We ran GGA-PBE on LuTaO4 (P-4m2) and found that its hole effective mass mh* harmonically averaged over directions is 1.458 m_0.